First-principles data

With ωB97M-V/SMD//B3LYP-D4, we obtain for the intermediate in the aqueous cleavage of the Si-H bond of SiH(SiH3)2-H (a cluster model of silicon) by NH3 (3 further explicit waters, etchant at 1 mol/L, direct path with no adduct; at this point: with the bond broken and a new group on the center) an intrinsic atomic orbital charge on the central Si of 0.53 e, an intrinsic atomic orbital charge on the leaving H of -0.51 e and a Si-N Wiberg bond order (new bond) of 0.70.
Calculations on the gas-phase reaction Ir(allyl)(chd) → Ir(chd) + allyl (chd: 1,3-cyclohexadiene) with r²SCAN-D4//PBE0-D3(BJ) (remark: not checked against measurements) yield a bond dissociation enthalpy at 298 K of 378.2 kJ/mol.
With ωB97M-V//ωB97X-D3(BJ), we obtain for the gas-phase DEA channel AlBr3(thf) + e⁻ → Br⁻ + AlBr2(thf) (thf: tetrahydrofuran) (remark: not checked against measurements) a thermochemical threshold energy at 0 K of 1.39 eV.
Calculations on the jump of one host Zr atom into a neighboring Zr vacancy in Zr2Si [I4/mcm] (3.53 Å jump with fractional vector 0.18, -0.5, 0) with r²SCAN + a wind-force scattering model (remark: this method missed its lab check; not relaxed in its magnetic state; its sign is often wrong in transition metals) yield an electron-wind coefficient K, the wind's effective charge times the resistivity (negative if pushed along the electron flow) (current along the jump) of -88 μΩ cm.
With RPBE//rev-vdW-DF2, we obtain for the reaction SiCl2I2* → SiCl2I* + I* on Si-terminated CoSi2(111) (remark: the reactant is unbound in this method, so this means little) an activation barrier from the adsorbed reactant of 0.57 eV.
Calculations on the reaction MoO2(acac)2* + O* → MoO2(CH3C(O)CC(CH3)O)(acac)* + OH* on Mo(110) (acac: acetylacetonate) with harmonic transition-state theory on optB88-vdW//rev-vdW-DF2 (remark: the same calculation in rev-vdW-DF2 missed its lab check on barriers; close to its periodic image, so may depend on the cell's size) yield a log10 of the backward rate constant in s⁻¹ (300 °C, per site at unit coverages) of 4.8.
With DFT-r2SCAN, we obtain for a Ru substitutional on Ga (Ru_Ga) in wurtzite GaN [P63mc, #186] (M_tot = 1 μ_B at q = +2, M_tot = 0 μ_B at q = +1) a mass-weighted displacement ΔQ between the charge states (+2/+1) of 0.98 amu^½ Å and a largest displacement of an atom between the charge states (+2/+1) of 0.05 Å.
Calculations on orthorhombic VCoB3 [Cmcm, #63] (at the r2SCAN equilibrium geometry, lattice constants ordered c < a < b) with DFT-r2SCAN yield a product ρλ of resistivity and mean free path (constant mean free path, along a) of 11.3 ×10⁻¹⁶ Ω m², a product ρλ of resistivity and mean free path (constant mean free path, along b) of 28.9 ×10⁻¹⁶ Ω m², a product ρλ of resistivity and mean free path (constant mean free path, along c) of 10.5 ×10⁻¹⁶ Ω m² and a product ρλ of resistivity and mean free path (constant mean free path, from the conductivity's mean over directions) of 13.7 ×10⁻¹⁶ Ω m².
Calculations on an O atom (neighbours Ga at 1.80 Å (which has 4 O), In at 2.13 Å (5 O), In at 2.15 Å (5 O); 3.21 Å from the defect) at an O vacancy (charge +1; the missing O was bonded to 3 In and 1 Zn; nearest metals Zn at 1.8 Å, In at 2.1 Å, In at 2.2 Å, In at 2.8 Å and Zn at 3.0 Å) in amorphous oxide with a metal composition of In:Ga:Zn = 5:1:3 with HSE06 on r²SCAN geometries (remark: not checked against measurements; a learned potential made the glass; it may ionize in a larger cell; this form is never the stable one in HSE06) yield an isotropic ¹⁷O hyperfine coupling of -70.4 MHz, a principal ¹⁷O hyperfine value (smallest in size) of -64.6 MHz, a principal ¹⁷O hyperfine value (middle in size) of -64.6 MHz and a principal ¹⁷O hyperfine value (largest in size) of -82.0 MHz.
With DFT-r2SCAN, we obtain for a Zn atom (bonded to 4 O; 3.71 Å from the defect) at interstitial H (charge +1; as a hydroxyl; nearest metals Zn at 2.4 Å, Zn at 2.6 Å, Zn at 2.9 Å, In at 2.9 Å and In at 3.4 Å) in amorphous oxide with a metal composition of In:Ga:Zn = 1:1:2 (remark: such values missed their lab check; a learned potential made the glass) a quadrupole coupling C_Q of ⁶⁷Zn of 26.6 MHz and a field-gradient asymmetry η of 0.53.
Calculations on a surface Ta atom (bonded to 5 N and H, and to C of the adsorbate; 0.7 Å below the adsorbate-free surface's top heavy atom) beside intact adsorbed SiMe3(NHSiMe3) on bare cubic TaN(100), distorted (coverage 0.65 per nm²) with r²SCAN+rVV10 (remark: the thin slab distorts; the surface is metastable, as it has a lower form; at best metastable, as a reacted form is lower) yield a shortest bond length Ta-N of 2.16 Å, a longest bond length Ta-N of 2.31 Å, a bond length Ta-H of 2.30 Å and a bond length Ta-C (to the adsorbate) of 2.68 Å.
Calculations on a 4-layer stack of InSe in AbbA CaaC AbbA BccB stacking (stacking order: bottom → top, anions: uppercase) with r²SCAN+rVV10 yield a spacing between the facing atomic planes of layers 1 and 2 (from the bottom) of 3.128 Å, a spacing between the facing atomic planes of layers 2 and 3 (from the bottom) of 3.121 Å and a spacing between the facing atomic planes of layers 3 and 4 (from the bottom) of 3.126 Å.
With harmonic transition-state theory on r²SCAN+rVV10//rev-vdW-DF2, we obtain for the dissociation of adsorbed O3 into adsorbed O2 and O on Ir(211) (remark: the same calculation in rev-vdW-DF2 missed its lab check on barriers; it probably has a faster way to split; no saddle, as the path falls straight to the products) a log10 of the backward rate constant in s⁻¹ (300 °C, per site at unit coverages) of -13.5 and a log10 of the reaction probability per collision from the gas (300 °C) of 0.0.
Calculations on Zr-doped InGaZnO4 (R3m, 4% of Ga sites, 4.9×10²⁰ cm⁻³) (crystal with separate Ga and Zn layers, neutral dopants in a periodic supercell, undoped r2SCAN lattice parameters, without SOC) with DFT-r2SCAN (remark: the same calculation in HSE06 missed its lab check) yield a rise of the absorption edge (undoped host with as many electrons in rigid bands) of 0.794 eV, an optical effective mass (undoped host with as many electrons in rigid bands) of 0.354 m_e and a unscreened plasma energy (undoped host with as many electrons in rigid bands) of 1.38 eV.
Calculations on Ir/1H-MoTe2 monolayer with one upper-face Te monovacancy (one Ir atom, no substrate) with RPBE on r²SCAN+rVV10 geometries (remark: the same calculation in r2SCAN+rVV10 missed its lab check) yield a binding energy (at its deepest site, against the free atom, positive if bound) of 5.61 eV, an energy relative to the free atom (at the transition state for passing through) of -2.68 eV, an energy relative to an adatom on the pristine sheet (at its deepest site) of -2.89 eV and an energy relative to an adatom on the pristine sheet (at the transition state for passing through) of 0.04 eV.
Calculations on the gas-phase oxidative addition Ru(chd)(CO)2 + SiH2Cl2 → Ru(SiH2Cl)(chd)Cl(CO)2 (chd: 1,3-cyclohexadiene) with PW6B95-D3(BJ)//ωB97X-D3(BJ) (remark: the same calculation in ωB97M-V missed its lab check on transition metals' reaction enthalpies) yield a reaction enthalpy at 298 K of -55.9 kJ/mol.
With DFT (LDA), we obtain for wurtzite AlN with Si on 6.25% of the cation sites and compensating vacancies on 2.08% of the cation sites ((0001) film at +3% biaxial strain, one quasi-random Al44Si3N48 cell) (remark: not checked against measurements) a longitudinal sound speed along c at open circuit of 10.08 km/s.
Calculations on dissociative ionization of gaseous Co(CO)2(NO)(PH3) by electron impact to give Co(CO)2(NO) + PH3⁺ + 2 e⁻ with B2GP-PLYP-D3(BJ)//ωB97X-D3(BJ) (remark: not checked against measurements) yield a thermochemical threshold energy at 0 K of 11.15 eV.
Calculations on a freestanding (011)-oriented ZrO2 thin film 8 cation layers thick, cut from the ferroelectric orthorhombic Pca2_1 phase (Ps along c, 1 × (NH2⁻ on the + face, H⁺ on the − face) adsorbed per cell of area 38 Å²) with r²SCAN+rVV10 (remark: not checked against measurements) yield a mean bond length of O bound to 2 cations (at the polarization's negative face) of 2.07 Å, a mean Bader charge of O bound to 2 cations (at the polarization's negative face) of -1.31 e, a mean bond length of O bound to 3 cations (at the polarization's negative face) of 2.13 Å, a mean Bader charge of O bound to 3 cations (at the polarization's negative face) of -1.32 e, a mean bond length of OH bound to 2 cations (at the polarization's negative face) of 2.22 Å and a mean Bader charge of OH bound to 2 cations (at the polarization's negative face) of -0.72 e.
With DFT-r2SCAN, we obtain for the extrinsic stacking fault on (111) in cubic CdSe [F-43m, #216] (remark: not checked against measurements) a fault energy of -1.2 mJ/m² and a fault energy before relaxation of -1.1 mJ/m².
Calculations on one Co atom on free-standing pristine monolayer 1T-ZrS2 (where it lands) with r²SCAN+rVV10 yield a Bader charge of Co of 0.62 e, a shortest Co-S distance of 2.21 Å and a shortest Co-Zr distance of 2.93 Å.
Calculations on AlCl3 on fluorinated r-SnO2(110) with terminal and bridging F densities of 4.7 and 4.7 nm⁻² (molecular adsorbate, areal density 0.78 nm⁻²) with rev-vdW-DF2//r²SCAN+rVV10 (remark: not checked against measurements; the gap nearly closes, so it's sensitive to the cell and method; depends on the slab's thickness; at best metastable, as a reacted form is lower in r2SCAN+rVV10) yield an adsorption energy (against half a free Al2Cl6 molecule) of -0.49 eV.
With DFT (LDA), we obtain for wurtzite Ga0.75Sc0.25N with Lu on 12.5% of the cation sites (stress-free, one quasi-random Ga30Sc12Lu6N48 cell, single domain) (remark: the same calculation in r2SCAN+rVV10 missed its lab check) a piezoelectric constant d33 of 24.5 pm/V, a piezoelectric constant d31 of -9.1 pm/V, a piezoelectric constant d15 of -3.2 pm/V and a piezoelectric constant d33,f of a clamped film (along c) of 12.26 pm/V.
Calculations on an O atom (bonded to 1 In, 1 Ga and 1 Zn; 2.99 Å from the defect) at interstitial H (charge +1; as a hydroxyl; nearest metals Ga at 2.4 Å, Ga at 2.4 Å, Ga at 2.7 Å, Ga at 2.8 Å and Ga at 3.2 Å) in amorphous In-Ga-Zn oxide (In:Ga:Zn = 1:2:1) with DFT-r2SCAN (remark: such values missed their lab check; a learned potential made the glass; includes a lasting rearrangement of the glass) yield a quadrupole coupling C_Q of ¹⁷O of 5.67 MHz and a field-gradient asymmetry η of 0.19.
With DFT-r2SCAN, we obtain for Ti at the Σ5 (310)[001] symmetric tilt grain boundary in fcc Al (substituting for Al 3.0 Å from the boundary plane, one solute atom per 1.01 nm²) (remark: this method missed its lab check; may depend on the cell's size) a segregation energy from a substitutional site in bulk Al (negative if bound) of 0.02 eV.
With HSE06 ΔSCF on r²SCAN+rVV10 geometries, we obtain for a surface Si atom (bonded to 3 O, and to N of the adsorbate; 1.4 Å below the adsorbate-free surface's top heavy atom) beside reacted Ta(NMe2)5 (split into C8H24N4Ta (on O) and C2H6N (on Si)) on dehydrated amorphous SiO2 with strained, exposed Si sites and 1.4 free OH/nm² (θ = 0.69 nm⁻²) (remark: its lab check passed, but had no case like this; one small patch, and a learned potential made the glass; the surface is metastable, as it has a lower form; other products may be lower) a core-level Si 2p3/2 binding energy (from the vacuum level of the adsorbate-free surface, calibrated to one measured line) of 108.34 eV and a core-level Si 2p3/2 binding-energy shift (relative to the substrate's own line) of -0.52 eV.
Calculations on the gas-phase ion-pair formation e⁻ + GeMeBr2 → GeMeBr⁺ + Br⁻ + e⁻ with ωB97M-V//ωB97X-D3(BJ) (remark: not checked against measurements) yield a thermochemical threshold energy at 0 K of 7.37 eV.
Calculations on gaseous GeMeI2 (name: diiodo(methyl)germanium) with CCSD(T)//ωB97X-D3(BJ) (remark: not checked against measurements) yield a vertical ionization energy of 7.93 eV, an adiabatic ionization energy of 7.17 eV and an adiabatic electron affinity of 3.11 eV.
With DFT-r2SCAN, we obtain for an In atom (bonded to 5 O; 3.60 Å from the defect) at interstitial H (charge +1; as a hydroxyl; nearest metals In at 2.7 Å, In at 2.8 Å, Zn at 2.9 Å, In at 3.2 Å and In at 3.6 Å) in amorphous InGaZnO4 with a low mass density of 4.75 g cm⁻³ (remark: not checked against measurements; a learned potential made the glass; includes a lasting rearrangement of the glass; without the cell's charged background, about 0.2 eV higher per unit of positive charge; with the core hole its sign may differ) an initial-state In 1s binding-energy shift (relative to its element's mean in the defect-free film) of 0.07 eV and an initial-state In 1s binding-energy shift (relative to the same atom without the defect) of 0.14 eV.
Calculations on the oxidative addition reaction Rh(Me-amd)(CO)2(g) + NH3(g) → RhH(Me-amd)(NH2)(CO)2(g) (Me-amd: N,N'-dimethylacetamidinate) with ωB97M-V//ωB97X-D3(BJ) (remark: this method missed its lab check on transition metals' reaction enthalpies; a species has a lower, rearranged form) yield a reaction enthalpy at 298 K of 106.8 kJ/mol, a Gibbs energy of reaction at 100 °C and 1 bar of 166.0 kJ/mol, a Gibbs energy of reaction at 200 °C and 1 bar of 181.7 kJ/mol, a Gibbs energy of reaction at 300 °C and 1 bar of 197.1 kJ/mol and a Gibbs energy of reaction at 400 °C and 1 bar of 212.3 kJ/mol.
With B2GP-PLYP-D3(BJ)//ωB97X-D3(BJ), we obtain for the removal of one fluorine atom from an isolated WO2F molecule to leave WO2 (remark: not checked against measurements) a bond dissociation energy at 0 K of 6.23 eV.
Calculations on Y_W with an adjacent S vacancy in freestanding single-layer 2H-WS2 with dielectric-dependent range-separated hybrid r²SCAN (remark: a further charge may be stable) yield a most stable charge with Fermi level in mid gap of -1 e, a highest stable charge of 1 e and a lowest stable charge of -2 e.